A defect pair of C incorporated on the O sublattice and Zr incorporated on the Hf sublattice (CO–ZrHf) in o-HfO2 (Pca2_1, no. 29) (charge +1, spin 1/2, on the O site with 4 Hf at a mean 2.18 Å, about C1 symmetry, nucleus: O with 1 C at 1.43 Å, 3 Hf at 2.13 to 2.74 Å and 1 Zr at 2.18 Å, 1.43 Å from the atom with the most spin) was studied in r2SCAN on HSE06 geometries (remark: the electron may be partly the host's own), where its quadrupole coupling eQVzz/h of ¹⁷O equals -7.92 MHz and its net spin on the atom (in its Voronoi cell) equals 0.103 electrons.

F on O's site next to N on O's site in MgO (Fm-3m) (charge +1, spin 1/2, about C2 symmetry, nucleus: O with 6 Mg at 2.08 to 2.14 Å, 2.96 Å from the atom with the most spin, mean of 2 alike) was studied in r2SCAN on HSE06 geometries, where its quadrupole coupling eQVzz/h of ¹⁷O equals 0.38 MHz and its net spin on the atom (in its Voronoi cell) equals 0.008 electrons.

Within DD-PBE0 on HSE06 geometries, a defect pair of C incorporated on the O sublattice and Hf incorporated on the Al sublattice (CO–HfAl) in alpha-Al2O3 (charge 0, spin 1/2, about C1 symmetry, nucleus: O with 4 Al at 1.87 to 1.94 Å, 2.83 Å from the atom with the most spin) (remark: the sign means little, as η is near 1) is found to have a quadrupole coupling eQVzz/h of ¹⁷O of 2.17 MHz.

Within r2SCAN on HSE06 geometries, Zn incorporated on the Y sublattice (ZnY) in cubic Y2O3 (Ia-3, no. 206) (charge +1, spin 1, on the Y site with 6 O at a mean 2.28 Å, about C2 symmetry, nucleus: O with 1 Zn at 2.17 Å and 3 Y at 2.32 to 2.38 Å, 2.94 Å from the atom with the most spin, mean of 2 alike) (remark: a lower, rearranged state exists) is found to have a quadrupole coupling eQVzz/h of ¹⁷O of -3.60 MHz and a net spin on the atom (in its Voronoi cell) of 0.103 electrons.

Within r2SCAN on HSE06 geometries, a defect pair of Cl incorporated on the O sublattice and Nb incorporated on the Zr sublattice (ClO–NbZr) in monoclinic ZrO2 (charge 0, spin 1, on the O site with 3 Zr at a mean 2.09 Å, about C1 symmetry, nucleus: O with 1 Nb at 2.11 Å and 3 Zr at 2.14 to 2.26 Å, 2.11 Å from the atom with the most spin) is found to have a quadrupole coupling eQVzz/h of ¹⁷O of -0.96 MHz and a net spin on the atom (in its Voronoi cell) of 0.080 electrons.

A defect pair of Al incorporated on the Si sublattice and Al incorporated on the Si sublattice (AlSi–AlSi) in tetragonal ZrSiO4 (I4_1/amd, no. 141) (charge -1, spin 1/2, about Cs symmetry, nucleus: O with 1 Al at 1.73 Å and 2 Zr at 2.05 to 2.20 Å, 2.78 Å from the atom with the most spin, mean of 2 alike) was studied in DFT-HSE06 (remark: this charge is never the stable one; the sign means little, as η is near 1), where its quadrupole coupling eQVzz/h of ¹⁷O equals 0.78 MHz and its field-gradient asymmetry η equals 0.99.

Within r2SCAN on HSE06 geometries, Fe on Hf's site in HfZrO4 (Pc) (polar orthorhombic phase, Hf and Zr in alternate (001) planes, charge +1, spin 5/2, about C1 symmetry, nucleus: O with 1 Fe at 1.88 Å, 1 Hf at 2.11 Å and 1 Zr at 2.23 Å, 1.88 Å from the atom with the most spin) (remark: a lower, rearranged state exists) is found to have a quadrupole coupling eQVzz/h of ¹⁷O of -4.41 MHz and a net spin on the atom (in its Voronoi cell) of 0.116 electrons.

Within r2SCAN on HSE06 geometries, a defect pair of Ag incorporated on the Zn sublattice and Ga incorporated on the Zn sublattice (AgZn–GaZn) in ZnO (charge +1, spin 1/2, about C1 symmetry, nucleus: O with 3 Zn at 1.97 to 1.99 Å and 1 Ag at 2.15 Å, 2.15 Å from the atom with the most spin) is found to have a quadrupole coupling eQVzz/h of ¹⁷O of -3.04 MHz and a net spin on the atom (in its Voronoi cell) of 0.197 electrons.

Pt incorporated on the Ti sublattice (PtTi) in rutile TiO2 (P4_2/mnm, no. 136) (charge +2, spin 1, about C1 symmetry, nucleus: O with 1 Pt at 1.91 Å and 2 Ti at 2.14 to 2.16 Å, with the most spin, mean of 2 alike) was studied in r2SCAN on HSE06 geometries, where its quadrupole coupling eQVzz/h of ¹⁷O equals 6.84 MHz and its net spin on the atom (in its Voronoi cell) equals 0.456 electrons.

Within r2SCAN on HSE06 geometries, Co incorporated on the Ge sublattice (CoGe) in rutile GeO2 (P4_2/mnm, no. 136) (charge 0, spin 1/2, about D2h symmetry, nucleus: O with 1 Co at 1.87 Å and 2 Ge at 1.89 Å, 1.87 Å from the atom with the most spin, mean of 2 alike) is found to have a quadrupole coupling eQVzz/h of ¹⁷O of 7.69 MHz and a net spin on the atom (in its Voronoi cell) of 0.051 electrons.